1. hexagonal YMgSi (space group P-62m, hexagonal): r2SCAN meta-GGA mean Bader charge (Y) 1.48 e, mean Bader charge (Mg) 1.46 e, mean Bader charge (Si) -2.93 e
2. tetragonal HfGa2Al3 (space group P-4m2, tetragonal): r2SCAN meta-GGA mean Bader charge (Hf) 0.92 e, mean Bader charge (Ga) -1.18 e, mean Bader charge (Al) 0.48 e
3. tetragonal ScPt2In (space group P4/mmm, tetragonal): r2SCAN meta-GGA mean Bader charge (Sc) 1.70 e, mean Bader charge (Pt) -1.20 e, mean Bader charge (In) 0.70 e
4. monoclinic W2As3 (space group P21/m, monoclinic): r2SCAN meta-GGA mean Bader charge (W) 0.76 e, mean Bader charge (As) -0.51 e
5. monoclinic K2Co(CO3)2·4H2O (space group P21/c, monoclinic): r²SCAN+U+rVV10 mean Bader charge (K) 0.88 e, mean Bader charge (Co) 1.46 e, mean Bader charge (H) 0.64 e, mean Bader charge (C) 2.35 e, mean Bader charge (O) -1.30 e
6. tetragonal Sc5Mo2 (space group I4/mmm, tetragonal): r2SCAN meta-GGA mean Bader charge (Mo) -1.10 e
7. In2ThSnTe4 (space group P2/m): r²SCAN+rVV10 mean Bader charge (In) 0.53 e, mean Bader charge (Th) 1.97 e, mean Bader charge (Sn) 0.71 e, mean Bader charge (Te) -0.94 e
8. monoclinic RhBiSb (space group P21/c, monoclinic): r2SCAN meta-GGA mean Bader charge (Rh) -0.55 e, mean Bader charge (Bi) 0.33 e, mean Bader charge (Sb) 0.22 e
9. Rb2Li2ThTe4 (space group C2/m): r²SCAN+rVV10 mean Bader charge (Rb) 0.79 e, mean Bader charge (Li) 0.87 e, mean Bader charge (Th) 2.06 e, mean Bader charge (Te) -1.35 e
10. monoclinic magnesium dimolybdate (space group P21/c, monoclinic): r2SCAN meta-GGA mean Bader charge (Mg) 1.78 e, mean Bader charge (Mo) 2.76 e, mean Bader charge (O) -1.04 e
11. triclinic MnPO3F·2H2O (space group P-1, triclinic): r²SCAN+U+rVV10 mean Bader charge (Mn) 1.63 e, mean Bader charge (H) 0.63 e, mean Bader charge (P) 3.88 e, mean Bader charge (O) -1.44 e, mean Bader charge (F) -0.85 e
12. orthorhombic Sr2Ir2O7 (space group Imma, orthorhombic): r2SCAN meta-GGA mean Bader charge (Sr) 1.63 e, mean Bader charge (Ir) 2.08 e, mean Bader charge (O) -1.06 e
13. monoclinic AgBiGe2Se6 (space group C2/c, monoclinic): r²SCAN+rVV10 mean Bader charge (Ag) 0.39 e, mean Bader charge (Bi) 1.17 e, mean Bader charge (Ge) 1.01 e, mean Bader charge (Se) -0.60 e
14. rhombohedral BaAg2Au9 (space group R-3m, rhombohedral): r2SCAN meta-GGA mean Bader charge (Ba) 1.41 e, mean Bader charge (Ag) 0.26 e, mean Bader charge (Au) -0.21 e
15. monoclinic BaEr2Si3O10 (space group P21/m, monoclinic): r2SCAN meta-GGA mean Bader charge (Ba) 1.67 e, mean Bader charge (Er) 2.27 e, mean Bader charge (Si) 3.32 e, mean Bader charge (O) -1.62 e
16. trigonal LiBaHgF6 (space group P312, trigonal): r2SCAN meta-GGA mean Bader charge (Li) 0.92 e, mean Bader charge (Ba) 1.77 e, mean Bader charge (Hg) 1.55 e, mean Bader charge (F) -0.71 e
17. orthorhombic La3Pd2Pt2Ge4 (space group Immm, orthorhombic): r2SCAN meta-GGA mean Bader charge (La) 1.61 e, mean Bader charge (Pd) -0.93 e, mean Bader charge (Pt) -0.92 e, mean Bader charge (Ge) -0.28 e
18. monoclinic CoNi2 (space group C2/m, monoclinic): r2SCAN meta-GGA mean Bader charge (Co) 0.12 e, mean Bader charge (Ni) -0.06 e
19. cubic Sc3Ni6Ge2 (space group Im-3m, cubic): r2SCAN meta-GGA mean Bader charge (Sc) 1.46 e, mean Bader charge (Ni) -0.48 e, mean Bader charge (Ge) -0.65 e
20. tetragonal Ca5AgAu2 (space group I4/mcm, tetragonal): r2SCAN meta-GGA mean Bader charge (Ca) 1.28 e, mean Bader charge (Ag) -2.39 e, mean Bader charge (Au) -1.96 e
21. tetragonal Cu2AlGeTe4 (space group I-42m, tetragonal): r²SCAN+rVV10 mean Bader charge (Cu) 0.21 e, mean Bader charge (Al) 1.96 e, mean Bader charge (Ge) 0.42 e, mean Bader charge (Te) -0.70 e
22. Y2CoRuSi2 (space group P-4m2): r2SCAN meta-GGA mean Bader charge (Y) 1.55 e, mean Bader charge (Co) -0.51 e, mean Bader charge (Ru) -1.31 e, mean Bader charge (Si) -0.64 e
23. tetragonal MgInAlO4 (space group P4122, tetragonal): r2SCAN meta-GGA mean Bader charge (Mg) 1.75 e, mean Bader charge (In) 1.93 e, mean Bader charge (Al) 2.58 e, mean Bader charge (O) -1.56 e
24. cubic C3H3MnNaO6 (space group P213, cubic): r²SCAN+U+rVV10 mean Bader charge (Na) 0.89 e, mean Bader charge (Mn) 1.61 e, mean Bader charge (H) 0.05 e, mean Bader charge (C) 1.73 e, mean Bader charge (O) -1.31 e